Calculated properties

With harmonic transition-state theory on rev-vdW-DF2, we obtain for the reaction TiBr4* + SiH3* → TiBr3* + SiH3Br* on Si/Ti-terminated C54-TiSi2(131) (axes a < b < c) (remark: this method missed its lab check on barriers; a lower path, on which other bonds change too, may exist) a log10 of the forward rate constant in s⁻¹ at 200 °C, per site at unit coverages of 1.4, a log10 of the forward rate constant in s⁻¹ at 300 °C, per site at unit coverages of 3.4, a log10 of the forward rate constant in s⁻¹ at 400 °C, per site at unit coverages of 4.8 and a log10 of the site-normalized backward rate constant in s⁻¹ at unit coverages, 300 °C of 5.2.
With harmonic transition-state theory on rev-vdW-DF2, we obtain for Ir(CH2CHCH2)3(ads) → Ir(CH2CHCH2)2(CH2CCH2)(ads) + H(ads) on Ir(111) at a CH2CHCH2 precoverage of 3.1 nm⁻² (cell cross-section 1.61 nm^2) (remark: this method missed its lab check on clean surfaces' barriers; may be too fast, as any rise to the separated fragments isn't counted) a log10(kf/s⁻¹) at 200 °C of 7.6, a log10(kf/s⁻¹) at 300 °C of 8.7 and a log10(kf/s⁻¹) at 400 °C of 9.5.
With harmonic transition-state theory on rev-vdW-DF2, we obtain for I loss from SiI2N(C(CH3)(NCH3))(CH3)* to give SiIN(C(CH3)(NCH3))(CH3)* + I* on the Co/Si-terminated (110) facet of CoSi2 (remark: this method missed its lab check on barriers) a log10(kf/s⁻¹) at 200 °C of 9.9, a log10(kf/s⁻¹) at 300 °C of 10.3, a log10(kf/s⁻¹) at 400 °C of 10.7 and a log10 of the site-normalized backward rate constant in s⁻¹ at unit coverages, 300 °C of 9.1.
Calculations on the reaction Rh(C2H4)2(acac)* → Rh(C2H4)2* + acac* on Rh(111) precovered with 7.6 CO per nm² (1.57 nm² cell, acac: acetylacetonate) with harmonic transition-state theory on rev-vdW-DF2 (remark: this method missed its lab check on clean surfaces' barriers; the barrier may be far too high, as the path may not begin at the reactant's lowest pose; DFT didn't follow the whole path; may be too fast, as any rise to the separated fragments isn't counted) yield a log10(kf/s⁻¹) at 200 °C of 2.3, a log10(kf/s⁻¹) at 300 °C of 4.4, a log10(kf/s⁻¹) at 400 °C of 5.9 and a log10 of the probability of reaction per impinging gas molecule at 300 °C, provided the layer does not block it of -1.3.
With harmonic transition-state theory on optB88-vdW//rev-vdW-DF2, we obtain for the dissociation of adsorbed CC(O)O to adsorbed CO2 and C on the Ru(10-15) surface with atomic oxygen preadsorbed at a coverage of 14.8 nm⁻² (cell cross-section 1.35 nm^2) (remark: the same calculation in rev-vdW-DF2 missed its lab check on clean surfaces' barriers; the layer rearranges into a higher form than its reference, and a lower one may exist; the search may have missed a lower arrangement of the layer) a log10(kf/s⁻¹) at 200 °C of 8.0, a log10(kf/s⁻¹) at 300 °C of 9.1 and a log10(kf/s⁻¹) at 400 °C of 9.8.
Calculations on the surface reaction Al(CH2CHCH2)I_ads → AlI_ads + CH2CHCH2_ads on NiAl(100), Al termination with harmonic transition-state theory on RPBE//rev-vdW-DF2 (remark: the saddle has no imaginary mode on a rigid slab; the barrier may be too low, as DFT didn't follow the whole path) yield a log10(kf/s⁻¹) at 200 °C of 9.8, a log10(kf/s⁻¹) at 300 °C of 10.3, a log10(kf/s⁻¹) at 400 °C of 10.7 and a log10 of the site-normalized backward rate constant in s⁻¹ at unit coverages, 300 °C of 1.4.
Calculations on SiH3CH3* ⟶ CH3* + SiH3* on Co/Si-terminated CoSi(100) with an Cl areal density of 8.5 atoms per nm² (cell cross-section 1.17 nm^2) with harmonic transition-state theory on optB88-vdW//rev-vdW-DF2 (remark: the same calculation in rev-vdW-DF2 missed its lab check on clean surfaces' barriers; the surface itself rearranges; the saddle has no imaginary mode on a rigid slab; the layer rearranges into a higher form than its reference, and a lower one may exist) yield a log10(kf/s⁻¹) at 200 °C of -25.4, a log10(kf/s⁻¹) at 300 °C of -19.4, a log10(kf/s⁻¹) at 400 °C of -15.2 and a log10 of the site-normalized backward rate constant in s⁻¹ at unit coverages, 300 °C of -1.9.
Calculations on the reaction SiH2I2* → SiH2I* + I* on Si-terminated TaSi2(10-12) precovered with 7.9 CH3 per nm² (cell cross-section 1.53 nm^2) with harmonic transition-state theory on r2SCAN+rVV10//rev-vdW-DF2 (remark: the same calculation in rev-vdW-DF2 missed its lab check on clean surfaces' barriers; the surface itself rearranges; an adsorbed state may be short-lived; it may split as it lands; the layer has a lower arrangement that the search missed; a lower path, on which other bonds change too, may exist; the barrier may be too low, as DFT didn't follow the whole path) yield a log10(kf/s⁻¹) at 200 °C of -11.0, a log10(kf/s⁻¹) at 300 °C of -6.9 and a log10(kf/s⁻¹) at 400 °C of -4.1.
With harmonic transition-state theory on rev-vdW-DF2, we obtain for the reaction SiI2* → SiI* + I* on Si-terminated HfSi(210) (axes b < c < a) (remark: this method missed its lab check on barriers) a log10(kf/s⁻¹) at 200 °C of 11.1, a log10(kf/s⁻¹) at 300 °C of 11.4, a log10(kf/s⁻¹) at 400 °C of 11.6, a log10 of the site-normalized backward rate constant in s⁻¹ at unit coverages, 300 °C of 10.9 and a log10 of the fraction of gas-phase collisions with the surface that lead to reaction at 300 °C of 0.0.
Calculations on CCCHCCF2* → CCCHCCF* + F* on Al/Cu-terminated θ-CuAl2(101) with harmonic transition-state theory on RPBE//rev-vdW-DF2 (remark: the saddle has no imaginary mode on a rigid slab) yield a log10(kf/s⁻¹) at 200 °C of 6.8, a log10(kf/s⁻¹) at 300 °C of 7.8, a log10(kf/s⁻¹) at 400 °C of 8.5 and a log10 of the site-normalized backward rate constant in s⁻¹ at unit coverages, 300 °C of -6.3.
Calculations on the CH3OH* → CH2OH* + H* reaction on toluene-precovered (1.1 toluene/nm²) Mo(110) (cell cross-section 1.75 nm^2) with harmonic transition-state theory on RPBE//rev-vdW-DF2 yield a log10(kf/s⁻¹) at 200 °C of 3.4, a log10(kf/s⁻¹) at 300 °C of 4.8, a log10(kf/s⁻¹) at 400 °C of 5.9 and a log10 of the site-normalized backward rate constant in s⁻¹ at unit coverages, 300 °C of 3.9.
Calculations on the reaction Al(C2H5)3F* → Al(C2H5)3* + F* on Al-terminated D023-ZrAl3(110) with harmonic transition-state theory on rev-vdW-DF2 (remark: this method missed its lab check on barriers; further bonds break past the saddle) yield a log10(kf/s⁻¹) at 200 °C of 4.3, a log10(kf/s⁻¹) at 300 °C of 5.9, a log10(kf/s⁻¹) at 400 °C of 7.1 and a log10 of the site-normalized backward rate constant in s⁻¹ at unit coverages, 300 °C of 6.5.
With harmonic transition-state theory on r2SCAN+rVV10//rev-vdW-DF2, we obtain for the reaction Mo(N(CH3)2)3(NH2)* + H* → Mo(N(CH3)2)2(NH2)* + HN(CH3)2* on Mo/N-terminated β-Mo2N(001) (remark: the same calculation in rev-vdW-DF2 missed its lab check on barriers; may include the slab's own magnetism; the saddle is only one stage's, and another may be higher; DFT didn't follow the whole path) a log10 of the forward rate constant in s⁻¹ at 200 °C, per site at unit coverages of -4.8, a log10 of the forward rate constant in s⁻¹ at 300 °C, per site at unit coverages of -1.7, a log10 of the forward rate constant in s⁻¹ at 400 °C, per site at unit coverages of 0.5 and a log10 of the site-normalized backward rate constant in s⁻¹ at unit coverages, 300 °C of -1.9.
With harmonic transition-state theory on optB88-vdW//rev-vdW-DF2, we obtain for the elementary step Mo(OH)Cl4(ads) + H(ads) → MoCl4(ads) + H2O(ads) on the Si-terminated (110) surface of Mo5Si3 (remark: the same calculation in rev-vdW-DF2 missed its lab check on barriers; the barrier may be far too high, as the path may not begin at the reactant's lowest pose; only an estimate, as no saddle converged; further bonds break past the saddle) a log10 of the forward rate constant in s⁻¹ at 200 °C, per site at unit coverages of -4.0, a log10 of the forward rate constant in s⁻¹ at 300 °C, per site at unit coverages of -0.7 and a log10 of the forward rate constant in s⁻¹ at 400 °C, per site at unit coverages of 1.7.
With harmonic transition-state theory on r2SCAN+rVV10//rev-vdW-DF2, we obtain for the reaction Ru(acac)3* + H* → Ru(acac)2* + Hacac* on Al/Ru-terminated RuAl(110) (Hacac: acetylacetone (enol), acac: acetylacetonate) (remark: the same calculation in rev-vdW-DF2 missed its lab check on barriers; the energy of spin polarization is rev-vdW-DF2's; the path may rise further; the barrier may be far too high, as the path may not begin at the reactant's lowest pose; only an estimate, as no saddle converged; the slab's lower magnetic state isn't used) a log10 of the forward rate constant in s⁻¹ at 200 °C, per site at unit coverages of -12.7, a log10 of the forward rate constant in s⁻¹ at 300 °C, per site at unit coverages of -8.4, a log10 of the forward rate constant in s⁻¹ at 400 °C, per site at unit coverages of -5.4 and a log10 of the site-normalized backward rate constant in s⁻¹ at unit coverages, 300 °C of -7.8.
Calculations on the reaction Ni(CH2CHCH2)(Cp)* → Ni(Cp)* + CH2CHCH2* on Ni/Si-terminated NiSi(111) precovered with 2.6 N(CH3)2 per nm² (cell cross-section 1.16 nm^2) with harmonic transition-state theory on rev-vdW-DF2 (remark: this method missed its lab check on clean surfaces' barriers; the layer rearranges into a higher form than its reference, and a lower one may exist; the barrier may be too high, as the path starts above the reactants' lowest state; may be too fast, as any rise to the separated fragments isn't counted) yield a log10(kf/s⁻¹) at 200 °C of 3.3, a log10(kf/s⁻¹) at 300 °C of 5.1 and a log10(kf/s⁻¹) at 400 °C of 6.4.
Calculations on the Langmuir–Hinshelwood step Si3H8* + Cl* → SiH3SiH2SiH2* + HCl* on Cl-precovered (9.1 Cl per nm²), Si-terminated NbSi2(10-12) (cell cross-section 1.53 nm^2) with harmonic transition-state theory on RPBE//rev-vdW-DF2 (remark: the surface itself rearranges; an adsorbed state may be short-lived; it may split as it lands; the layer rearranges into a higher form than its reference, and a lower one may exist; the layer has a lower arrangement that the search missed; the barrier may be too high, as the path starts above the reactants' lowest state; the search may have missed a lower arrangement of the layer; may include a further rebuilding of the surface) yield a log10 of the forward rate constant in s⁻¹ at 200 °C, per site at unit coverages of -23.2, a log10 of the forward rate constant in s⁻¹ at 300 °C, per site at unit coverages of -17.2 and a log10 of the forward rate constant in s⁻¹ at 400 °C, per site at unit coverages of -12.9.
Calculations on the reaction Al(CH3CH(CH2)CH3)* → Al* + CH3CH(CH2)CH3* on Al/Cu-terminated η2-CuAl(001) (axes b < c < a) with harmonic transition-state theory on optB88-vdW//rev-vdW-DF2 (remark: the same calculation in rev-vdW-DF2 missed its lab check on barriers; the barrier may be too low, as DFT didn't follow the whole path) yield a log10(kf/s⁻¹) at 200 °C of 7.7, a log10(kf/s⁻¹) at 300 °C of 8.5, a log10(kf/s⁻¹) at 400 °C of 9.1 and a log10 of the site-normalized backward rate constant in s⁻¹ at unit coverages, 300 °C of 6.2.
Calculations on the surface reaction AlH(CH3)2(ads) → Al(CH3)2(ads) + H(ads) on Al/Sc-terminated Al3Sc(111) initially covered with N(CH3)2 at 4.3 per nm² (cell cross-section 1.16 nm^2) with harmonic transition-state theory on RPBE//rev-vdW-DF2 yield a log10(kf/s⁻¹) at 200 °C of 8.8, a log10(kf/s⁻¹) at 300 °C of 9.5, a log10(kf/s⁻¹) at 400 °C of 9.9 and a log10 of the site-normalized backward rate constant in s⁻¹ at unit coverages, 300 °C of 10.4.
Calculations on the reaction Ta(CH3)3Cl2* → Ta(CH3)3Cl* + Cl* on Al-terminated Al3Ta(110) precovered with 5.0 C2H5 per nm² (cell cross-section 1.4 nm^2) with harmonic transition-state theory on optB88-vdW//rev-vdW-DF2 (remark: the same calculation in rev-vdW-DF2 missed its lab check on clean surfaces' barriers; the barrier may be too high, as the path starts above the reactants' lowest state; the layer rearranges into a higher form than its reference, and a lower one may exist; may be too fast, as any rise to the separated fragments isn't counted) yield a log10(kf/s⁻¹) at 200 °C of 1.6, a log10(kf/s⁻¹) at 300 °C of 3.7, a log10(kf/s⁻¹) at 400 °C of 5.2 and a log10 of the probability of reaction per impinging gas molecule at 300 °C, provided the layer does not block it of -8.6.
Calculations on the reaction SiH2I2* → SiHI2* + H* on Si-terminated tetragonal WSi2(112) precovered with 12.9 O per nm² (1.24 nm² cell) with harmonic transition-state theory on rev-vdW-DF2 (remark: this method missed its lab check on clean surfaces' barriers; the surface itself rearranges; it may split as it lands; may include a further rebuilding of the surface) yield a log10(kf/s⁻¹) at 200 °C of -0.5, a log10(kf/s⁻¹) at 300 °C of 1.8 and a log10(kf/s⁻¹) at 400 °C of 3.4.
With harmonic transition-state theory on RPBE//rev-vdW-DF2, we obtain for the surface reaction Al(CH3)2Cl2_ads → Al(CH3)Cl2_ads + CH3_ads on Ni2Al3(10-11), Al termination a log10(kf/s⁻¹) at 200 °C of 4.9, a log10(kf/s⁻¹) at 300 °C of 6.1, a log10(kf/s⁻¹) at 400 °C of 6.9 and a log10 of the site-normalized backward rate constant in s⁻¹ at unit coverages, 300 °C of 0.0.